When MgGa2Se3Te (P1) (+0.75% uniaxial strain along [010]) is calculated with DD-RSH-CAM, the calculated energy gap is 2.92 eV.
When W2RuPt (Pmmm, orthorhombic) is calculated with HSE06, the calculated energy gap is 0.00 eV.
When ordered Mg0.8Hg0.2Te (R3m, rhombohedral) is calculated with HSE06, the calculated energy gap is 1.54 eV.
When SrHfPdAs2 (I-4m2, tetragonal) is calculated with r²SCAN+rVV10 (remark: doubtful: the gap is so narrow that the bands may be crossed or inverted), the calculated energy gap is 0.02 eV.
When ordered Ge0.2Si0.8 (I-4m2, tetragonal) is calculated with PBEsol, the calculated energy gap is 0.39 eV. When Ge0.2Si0.8 (alloy, amorphous) is measured, the optical gap is 1.62 eV (film, hydrogenated (a-Si1-xGex:H), glow discharge).
When Hf2CO (P4/mmm, tetragonal) is calculated with PBEsol, the calculated energy gap is 0.00 eV.
When LiY2AuO2Te2 (P-4m2, tetragonal) (+1.6% uniaxial strain along [100]) is calculated with GW (G0W0 from HSE06), the calculated energy gap is 1.65 eV.
We ran evGW0@r²SCAN on ordered Rb0.5Cs0.5Br (R-3m, rhombohedral) and found that its calculated energy gap is 7.38 eV.